Calculated properties

Compound & System & Theory & Remark & Reactant complex energy with respect to the isolated molecule and the empty glass [eV] \\
\hline
amorphous SiOCN with 11 at.% H (Si$_{40}$O$_{40}$N$_{18}$C$_{10}$H$_{14}$ model) & reaction Si-C + H2O → Si-OH + H-C of one molecule with one Si-C bond, Si–C scission at a site chosen as representative, 1.88 Å bond, target Si bound to 2 O, 1 N and 1 C, leaving-group C to 2 H and 2 Si at 106°, 106° and 129° to the cleaved bond & r2SCAN on r2SCAN+rVV10 geometries & not checked against measurements; the glass is a bond-switching model & -0.22 \\